1. amorphous Si₃N₄ with 4.3×10¹⁴ cm⁻² NH₂ and 4.3×10¹⁴ cm⁻² NH, reaction [C5H7O2]* + Ru(tmm)(CO)3 → [C5H7O2]Ru(tmm)(CO)2* + CO (Ru(tmm)(CO)3 = tricarbonyl(trimethylenemethane)ruthenium) at a full inhibitor layer of acetylacetone (enol) (bound by Hacac + NH2* → C5H7O2* + NH3; 3.4 per nm²), less one molecule per cell,, surface cell area 1.16 nm², p = 10 Pa: transition-state theory on r2SCAN+rVV10 (remark: not checked against measurements; an unconfirmed saddle; its edge-sharing tetrahedra may be unusually reactive; one patch of a glass that a learned potential made; the slab has a lower form; with estimated vibrations) Arrhenius activation energy of the reaction from the adsorbed state (250 °C) 1.83 eV, log10 of the prefactor of the reaction from the adsorbed state in s⁻¹ (250 °C) 13.5, log10 of the rate constant of the reaction from the adsorbed state in s⁻¹ (250 °C) -4.1, log10 of the reverse rate constant in s⁻¹ (250 °C) 5.8, log10 of the reaction probability per collision (250 °C) -16.4
2. wurtzite gallium nitride (P6₃mc), Mo_Ga center, N↑ − N↓ equivalent to 1 μB at q = +2 and 2 μB at q = +1: HISS (remark: from an extrapolated curve; such barriers missed their lab check, and real ones can be far lower) classical capture barrier from the configuration-coordinate curves (hole capture at charge +1) 0.16 eV
3. O_Si in ZrSi₂(021) (Si-terminated, top-plane site), axes c < a < b, O relaxes off the site: RPBE on rescaled rev-vdW-DF2 geometries (remark: the same calculation in rev-vdW-DF2 missed its lab check on pure metals) substitution energy (O taken from gaseous H2O minus H2, Si returned to solid Si) -0.73 eV, segregation energy (from the like site 5.6 Å deep, negative if this site is favored) -2.35 eV
4. gaseous GeI3⁺, singlet, cation of: triiodogermyl radical: ωB97X-D3(BJ) zero-point energy 0.070 eV
5. the gas-phase insertion SiBr4 + SiCl2 → SiBr3SiBrCl2: r2SCAN-D4//ωB97X-D3(BJ) (remark: the same calculation in ωB97M-V missed its lab check on activation energies) activation enthalpy at 298 K (from separated reactants, singlet path) 23.0 kJ/mol
6. nitrogen-on-oxygen substitutional defect in amorphous indium-gallium-zinc oxide (In:Ga:Zn molar ratio of 1:3:2), oxygen position formerly bound to one gallium (1.89 Å) and three zinc atoms (1.99, 1.99, 2.00 Å): HSE06 (relaxed in HSE06) (remark: a learned potential made the glass; not checked against measurements, and a related check on crystals missed; one site in one model) reaction energy of filling the O vacancy (negative if favourable) (from ½N2, charge 0 when empty and -1 when filled, Fermi level at the conduction band minimum) -0.06 eV, reaction energy of filling the O vacancy (negative if favourable) (from ½N2, charge +2 when empty and -1 when filled, Fermi level at the conduction band minimum) 0.29 eV
7. amorphous In-Ga oxide (In:Ga = 3:1), O atom (bonded to 3 In; to 4 In without the defect; 3.39 Å from the defect) at an O vacancy holding one H (charge -1; as H on metal; the missing O was bonded to 3 In and 1 Ga; nearest metals In at 2.1 Å, Ga at 2.2 Å, In at 2.5 Å, In at 2.7 Å and In at 3.7 Å): r²SCAN (remark: such values missed their lab check; a learned potential made the glass; it may ionize in a larger cell; metals trap two of the electrons, and in HSE06 such forms are almost never as stable as charge +1) quadrupole coupling C_Q of ¹⁷O 4.66 MHz, field-gradient asymmetry η 0.66
8. Cu(111) (clean surface), Cl atom (bonded to Si) of intact adsorbed SiH3Cl, adsorbed at an areal density of 1.14/nm²: r2SCAN ΔSCF on r2SCAN+rVV10 geometries (remark: its lab check passed, but had no case like this; at best metastable, as a reacted form is lower) core-level Cl 2p3/2 binding energy (from the Fermi level, calibrated to one measured line) 199.14 eV
9. (2×1)-reconstructed Si(100) surface with one Si–OH and one Si–H per dimer, all Si–OH on the same side of the row, Hf atom (in Cl2Hf; bonded to 2 Cl, and to 2 O of the surface) of the adsorbed product of the step O-H* + O-HfCl3* → (O)2HfCl2* + HCl (earlier: HfCl4 binds at O-H and loses Cl as HCl), adsorbed at an areal density of 0.85/nm²: r2SCAN ΔSCF on r2SCAN+rVV10 geometries (remark: its lab check passed, but had no case like this; its calibration, in a metal, may not carry over; the product may have lower forms; less sure, as electrons probably drifted into a level that the hole pulls down; less sure for a transition metal in a compound) core-level Hf 4f7/2 binding energy (from the vacuum level of the adsorbate-free surface, calibrated to one measured line) 21.52 eV
10. [Cu(C₂H₃O₃)(H₂O)₄]+ in water, octahedral, doublet, ligand bound by 1 alcohol OH and 1 carboxyl O, protonated at coordinated alcohol O; ligand, in any protonation state: glycolate: ωB97M-V/SMD//B3LYP-D4 with no outer waters Wiberg bond order from Cu to the ligand's carboxyl O 0.26, Wiberg bond order from Cu to the ligand's alcohol OH 0.15, lowest Wiberg bond order from Cu to water 0.07, highest Wiberg bond order from Cu to water 0.17
11. Ru(10-10) with one Ru atom 3.0 Å below the surface replaced by Cl: rev-vdW-DF2 (remark: this method missed its lab check on pure metals) substitution energy (Cl taken from gaseous HCl minus ½ H2, Ru returned to solid Ru) 4.37 eV, segregation energy (from the like site 4.6 Å deep, negative if this site is favored) 0.02 eV
12. monoclinic ordered Sc₀.₁₂₅Al₀.₈₇₅N (Cm), B_N center, alloy with ordered site occupancy, 2a crystallographic site with 4 adjacent aluminum atoms, 1.94 Å away on average: DD-RSH-CAM transition level above valence band (-1/-2) 3.90 eV, transition level below conduction band (-1/-2) 2.11 eV